DFT results

Q: What does r2SCAN+rVV10 with HSE06 band edges give for the InP(110) (F-43m)/La₂O₃(110) (Ia-3) heterointerface?
A: The valence band offset of the film with respect to the substrate is 2.43 eV and the conduction band offset of the film with respect to the substrate is -1.10 eV.

Q: What does r2SCAN+rVV10 with HSE06 band edges give for the SrTiO₃(110) (Pm-3m)/CdP₂(100) (Pna2₁) heterointerface?
A: The valence band offset of the film with respect to the substrate is -2.58 eV and the conduction band offset of the film with respect to the substrate is -1.36 eV.

Task: estimate the r2SCAN+rVV10 result for MoP(10-10) (P-6m2) on CaS(100) (Fm-3m).
Answer: smallest cross-interface atomic separation 2.15 angstrom and interface dipole potential 1.47 eV

Q: What does r2SCAN with HSE06 band edges give for Au in contact with Cd₂SeTe(110) (remark: this method failed a lab check: a barrier's change between two contacts on one III–V crystal; this method failed a lab check: a barrier's change between two nitrides or other such compounds on Si or Ge)?
A: The barrier height ΦBn is 0.0968 eV and the barrier height ΦBp is 1.00 eV.

Q: What does r2SCAN+rVV10 give for CuAl₂(101) (I4/mcm) on CdS(11-20) (P6₃mc), lattice match 3 (remark: this method failed a lab check: work of separation)?
A: The ideal work of separation (W_sep) is 1.06 J/m².

Task: estimate the r2SCAN+rVV10 result for Tm₂O₂S(0001) (P-3m1) on MoO₃(100) (Pnma).
Answer: ideal work of separation (W_sep) 0.334 J/m², smallest cross-interface atomic separation 2.48 angstrom and interface dipole potential -0.933 eV

Q: What does r2SCAN+rVV10 give for NdMg₂(111) (Fd-3m) on TaBO₄(100) (I4₁/amd) (remark: this method failed a lab check: work of separation)?
A: The ideal work of separation (W_sep) is 2.46 J/m².

Task: estimate the HSE06 + SOC result for In₀.₃₁₂₅Al₀.₃₇₅Ga₀.₃₁₂₅P/AlAs, (001) orientation, at the in-plane lattice constant of AlAs.
Answer: conduction band offset of the second layer with respect to the first layer 0.00956 eV, valence band offset of the first layer with respect to the second layer -0.0496 eV, calculated band gap Eg of the first layer 2.03 eV and calculated band gap Eg of the second layer 1.99 eV